First-principles data

| crystal | symmetry | system | functional | remark | effective energy of formation of the defect at low temperature, stoichiometric crystal [eV] |
|---|---|---|---|---|---|
| Al₃Zr | Pm3̄m, No. 221 | vacancy on the Zr sublattice | r²SCAN + dilute-defect thermodynamics | not checked against measurements | 0.60 |
| Al3Ni | Pnma | interstitial Ni | RPBE + dilute-defect thermodynamics | not checked against measurements | 1.11 |
| TiSi | Pnma, No. 62 | vacancy on the Si sublattice | RPBE + dilute-defect thermodynamics | not checked against measurements | 2.07 |
| RhAl | Pm3̄m, No. 221 | antisite Al on the Rh sublattice | PBEsol + dilute-defect thermodynamics | not checked against measurements | 3.10 |
| ScSi | Cmcm, No. 63 | antisite Sc on the Si sublattice | RPBE + dilute-defect thermodynamics | not checked against measurements | 3.93 |
| Al₂Y | Fd3̄m, No. 227 | interstitial Al | PBEsol + dilute-defect thermodynamics | not checked against measurements; a host atom left its site as it relaxed | 3.67 |
| CuAl | C2/m, No. 12 | antisite Al on the Cu sublattice, the 4i Cu site whose nearest neighbor is Al at 2.49 Å, cell with β = 125° | PBEsol + dilute-defect thermodynamics | not checked against measurements | 0.57 |
| Al₂Ti | Cmmm, No. 65 | vacancy on the Ti sublattice, with the a axis shorter than b | RPBE + dilute-defect thermodynamics | not checked against measurements | 1.22 |